Simulation summary

HSE06 run on Ga3SeS (P2/m, No. 10) finished: E_f = -0.33 eV atom⁻¹
HSE06 run on MgZrNi2 (P4/mmm) finished: E_f = -0.28 eV atom⁻¹
r²SCAN run on Ba3PbZr2O9 (P-3m1, No. 164) finished: E_f = -3.04 eV atom⁻¹
SevenNet-l3i5 (machine-learned potential) run on CsNbO3 (cesium niobate) (R3m, No. 160) finished: E_f = -2.23 eV atom⁻¹
PBEsol run on Ti2Sn2TeS3Se4 (P1, No. 1) finished: E_f = -0.54 eV atom⁻¹
r2SCAN+D3(BJ)-ATM run on Na2MgSiS4 (I-42m, No. 121) finished: E_f = -1.35 eV atom⁻¹
r²SCAN run on YLuO2H2 (P-4m2, No. 115) finished: E_f = -2.49 eV atom⁻¹
PET-OMat-S (machine-learned potential) run on CsVSe3 (C2221, No. 20) finished: E_f = -0.87 eV atom⁻¹
PBEsol run on Pt4Pd6LiNi (I4/mmm) finished: E_f = -0.08 eV atom⁻¹
PBEsol run on K2GeH6 (Fm-3m) finished: E_f = -0.05 eV atom⁻¹
PBEsol run on In2GaNSb2 (P-4m2, No. 115) finished: E_f = 0.17 eV atom⁻¹
GAM run on Sn4GeSe5 (R-3m, No. 166) finished: E_f = -0.26 eV atom⁻¹